First-principles data

the reaction MoF5* + SiH3* → MoF4* + SiH3F* on Si-terminated Mo3Si(110) by rev-vdW-DF2 (remark: this method puts whole depositions too far uphill; a bond is so stretched that an adsorbate may be little more than its pieces) → ΔEr (each adsorbed species calculated separately) -1.02 eV
SiF2N(CH3)2* → N(CH3)2* + SiF2* over the Si-terminated (011) facet of PtSi (b < a < c) by RPBE//rev-vdW-DF2 (remark: not checked against measurements) → ΔEr (each adsorbed species calculated separately) -0.04 eV
a-HfO2 (6.7 OH/nm²), reaction O-H* + Hf(NMe2)4 → O-Hf(NMe2)3* + HNMe2 (Hf(NMe2)4 = tetrakis(dimethylamido)hafnium) at a full inhibitor layer of hexamethyldisilazane (bound by SiMe3(NHSiMe3) + H* → SiC3H9* + SiC3H11N; 2.5 per nm²), cell footprint 1.19 nm² by r²SCAN+rVV10 (remark: not checked against measurements; a surface atom is drawn up, over an unknown barrier; one patch of a glass that a learned potential made) → reaction energy to the adsorbed products, relative to the separated reactants -0.55 eV, reaction energy to the fully separated products, referenced to the separated reactants -0.04 eV
Langmuir–Hinshelwood step Al(CH3)3* + RuCl2(CO)3* → Al(CH3)3Cl* + RuCl(CO)3* on Ru(0001) by RPBE//rev-vdW-DF2 (remark: this method puts whole depositions too far uphill; a bond is so stretched that an adsorbate may be little more than its pieces) → ΔEr (each adsorbed species calculated separately) -0.97 eV
a-SiO2 (4.1 OH/nm²), reaction O-H* + Ru(cymene)(chd) → O-Ru(chd)(cymene·H)* (Ru(cymene)(chd) = (1,3-cyclohexadiene)(p-cymene)ruthenium) at a full inhibitor layer of acetic acid (bound by AcOH + OH* → C2H3O2* + H2O; 3.4 per nm²), less one molecule per cell,, cell footprint 1.45 nm² by ωB97M-V//r²SCAN+rVV10 (remark: not checked against measurements; one patch of a glass that a learned potential made; the slab has a lower form) → reaction energy to the adsorbed products, relative to the separated reactants 0.08 eV
SiCl3OCH3(a) → SiCl2OCH3(a) + Cl(a) on the Si-terminated (10-12) face of NbSi2 by optB88-vdW//rev-vdW-DF2 (remark: not checked against measurements) → ΔEr (each adsorbed species calculated separately) -1.28 eV
elementary step H2O* + Br* → HBr* + OH* on Mo(321) by RPBE//rev-vdW-DF2 (remark: not checked against measurements) → ΔEr (each adsorbed species calculated separately) 1.11 eV
SiCl3F* dissociation to SiCl3* + F* on Si-terminated RhSi(011), a MnP-type structure indexed with b < a < c by RPBE//rev-vdW-DF2 (remark: not checked against measurements) → ΔEr (each adsorbed species calculated separately) -0.74 eV
the reaction CO* → C* + O* on Rh(111) precovered with 4.0 CHC per nm², 1.01 nm² cell by r²SCAN+rVV10//rev-vdW-DF2 (remark: not checked against measurements; the surface itself rearranges; the layer rearranges into a lower form than its reference; the slab's lower magnetic state isn't used) → ΔEr (each adsorbed species calculated separately) 1.69 eV
a-Ta2O5 (4.7 OH/nm²), reaction O-H* + MoCl5 → O-MoCl4* + HCl at a full inhibitor layer of ethanol (bound by EtOH + OH* → C2H5O* + H2O; 4.7 per nm²), less one molecule per cell,, cell footprint 1.27 nm² by rev-vdW-DF2//r²SCAN+rVV10 (remark: not checked against measurements; a surface atom is drawn up, over an unknown barrier; one patch of a glass that a learned potential made; the slab has a lower form) → reaction energy to the adsorbed products, relative to the separated reactants -1.17 eV, reaction energy to the fully separated products, referenced to the separated reactants -0.99 eV
elementary step CH3* + O* → CH2* + OH* on Pt(111) by rev-vdW-DF2 (remark: not checked against measurements) → ΔEr (each adsorbed species calculated separately) 0.12 eV
a-InGaZnO4 with 6.9 OH/nm², reaction O-H* + O-AlEt2* → (O)2AlEt* + C2H6 (later ligand exchange; following O-H* + AlEt3 → O-AlEt2* + C2H6; the grafted Al is bonded to one O and one OH of the surface), cell cross-section 1.16 nm² parallel to the surface by RPBE//r²SCAN+rVV10 (remark: not checked against measurements; one patch of a glass that a learned potential made; other bonds change too) → ΔE_rxn (separated products) 0.58 eV